First-principles data

We ran AK13 on a Mg-for-Ni substitution (MgNi) in NiCoY2O6 in R-3 (1/4 substitution) and found that its net spin moment of the cell is 10 μB and its largest spin moment on one atom is 1.491 μB.
We ran GGA-PBEsol on Ru4Mn2Mo5Ta in I4mm and found that its bulk modulus is 287 GPa.
We ran r²SCAN on a neutral Ti-on-Al antisite defect (TiAl) in AlInCu2Pt2Ti2 in P-4m2 (32-atom cell, chemical potentials of the pure elements) and found that its formation energy is 1.00 eV.
When Ga2InSc4N7 in I4mm is calculated with HSE, the computed widest gap near the Fermi level is 1.383 eV and the computed gap between filled and empty levels is 1.383 eV.